formula & symmetry & system & theory & remark & result \\
\hline
SrCa2Sn2O7 & Cmc21 & - & r²SCAN+rVV10 & - & bulk modulus 148 GPa \\
monoclinic Sc$_3$Zr$_4$Ir$_4$Cu$_3$Sn$_3$Sb$_4$ & C2 & - & r2SCAN & - & density 8.80 g/cm³; energy above competing phases 45 meV/atom; cohesive energy 5.37 eV/atom \\
tetragonal Li$_3$Zn$_4$NbS$_8$ & P-4 & interstitial copper & r2SCAN & - & change of the cell's net moment with one Cu atom added 1 μB \\
orthorhombic LaSm$_2$Co & Pnma & interstitial hydrogen & r2SCAN & 4f moments left out & binding energy of one added H atom 0.89 eV; volume that one added H atom takes up 1.6 Å³; change of the cell's net moment with one H atom added 0.76 μB \\